## SnPtTe4, free-standing 2D crystal, +3.6% biaxial strain in its plane
HSE03 results
electron affinity (EA): 4.98 eV

## CrNbO4 (chromium orthoniobate) in Cmmm, No. 65
PBE results
electronic density of states near the Fermi level (within about 0.2 eV): 0.158 states/eV per atom
DOS spin polarization near EF: 92.77 %
largest on-site spin moment: 2.326 Bohr magnetons

## YScTa2O8 in P2, No. 3, -1.6% biaxial strain in the (001) plane
AM05 results
mh* (harmonic average over directions): 2.173 mₑ
strain-induced change in total energy: 4.684 meV atom⁻¹
mean in-plane normal stress in the tension-positive convention: -3.960 GPa

## ordered Ta0.5Nb0.5MoS4 in Imm2, No. 44
rev-vdW-DF2 results
remark: doubtful
electronic density of states near the Fermi level (within about 0.4 eV): 0.345 states/eV per atom

## demicheleite-(Cl) (bismuth thiochloride), at 6 GPa
r2SCAN+D3(BJ) results
me*: 0.98 mₑ

## ordered Zr0.5Ti0.5PtSi2 in Pm, No. 6, -0.75% biaxial strain in the (010) plane
MS2 results
electronic density of states near the Fermi level (within about 0.2 eV): 0.343 states/eV per atom

## TaC in F-43m
WC results
bulk modulus: 236 GPa
observed: TaC (Fm-3m): bulk modulus = 330 GPa (298 K, isothermal)

## InBPAs in Pmm2, No. 25
PW91 results
remark: doubtful
electronic density of states near the Fermi level (within about 0.2 eV): 0.073 states/eV per atom

## InAlO3 in R32
PBEsol results
me*: 0.26 mₑ

## TaTi3Si2Ge2 in Pmmm, No. 47
r²SCAN results
formation energy: -0.40 eV/atom

## HfNbSiGeO8 in I-4m2, No. 119
LDA results
computed energy band gap: 0.00 eV

## LaCeAl2Sn2 in P-6m2
PBEsol results
largest on-site spin moment: 0.814 Bohr magnetons

## zinc blende Si0.5Sn0.5
LDA results
computed energy band gap: 0.45 eV

## Sc2GaN3 in P-3m1, No. 164, -2.4% uniaxial strain along [11-20]
PBEsol results
mean strain normal to the load axis: 0.667 %

## Lu2Ni3B2C4 in Cmmm, No. 65
PBE results
formation energy: -0.20 eV/atom

## TiWO5 in Cc, No. 9
mBJ results
computed energy band gap: 2.91 eV

## In2GeSiO7 in Cm, No. 8, -2% uniaxial strain along [010]
HSE06@PBE results
computed minimum direct band gap: 4.321 eV

## ordered PbZr0.5Ti0.5O3 in P4mm, No. 99, -3% uniaxial strain along [001], other dimensions held
HSE03 results
computed minimum direct band gap: 3.836 eV

## ZrTaNb4N6 in P3m1, No. 156, at 15 GPa
LDA results
electronic density of states near the Fermi level (within about 0.4 eV): 0.422 states/eV per atom

## Pd3Ni4 in R-3m, spins ferromagnetic
PBE results
remark: doubtful: it includes the strain energy of another functional's geometry
formation energy: 0.08 eV/atom

## ordered Si0.5Ge0.25Sn0.25 in Cm, No. 8
MACE-MPA-0 (machine-learned potential) results
V/N: 24.2 Å³/atom

## MnPtPdNi in Pmmm, No. 47, on the lattice of MnCoPdNi
WC results
electronic density of states near the Fermi level (within about 0.2 eV): 0.919 states/eV per atom
mean Fermi velocity ⟨vF⟩: 3.071 10⁵ m/s
DOS spin polarization near EF: 13.01 %
largest on-site spin moment: 3.373 Bohr magnetons

## ordered Sc0.5In0.5N in P4/mmm, No. 123
HSEsol results
computed energy band gap: 1.71 eV

## Cr2CN in P4/mmm, No. 123
PBE results
remark: not the ground state
bulk modulus: 242 GPa

## BaMnSb2 in I4/mmm
HSE06 results
computed energy band gap: 0.00 eV

## ordered InSe0.5S0.5 in Pmn21, No. 31, +1.6% biaxial strain in the (001) plane
r²SCAN results
length of lattice vector a: 4.115 angstrom
unit cell dimension b: 4.886 angstrom
cell length c: 10.79 angstrom
calculated density: 5.214 g cm⁻³
mean NN distance: 2.567 angstrom
shortest Se–neighbor distance in the first coordination shell: 2.640 angstrom

## ordered Mg0.5Cd0.25Zn0.25O in Amm2, No. 38
HSE06 results
computed energy band gap: 2.97 eV

## SnBiSbTe4, free-standing 2D crystal, +3% uniaxial strain in its plane, at right angles to a shortest lattice vector, other dimensions held
HSE06@PBE results
electron affinity (EA): 4.50 eV

## PdNi2 in P-3m1, No. 164
r²SCAN results
total magnetic moment per atom: 0.64 Bohr magnetons per atom

## SbB3N2P2 in Pm, at 20 GPa
PBE results
electronic density of states near the Fermi level (within about 0.2 eV): 0.185 states/eV per atom

## ordered In0.5Ga0.5AlO3 in R3, No. 146
SevenNet-l3i5 (machine-learned potential) results
remark: without LO-TO splitting
maximum zone-center phonon frequency (no LO-TO splitting): 677 1/cm

## CuAl7 in C2/m, at 1.5 GPa
PBEsol results
V/N: 15.2 Å³/atom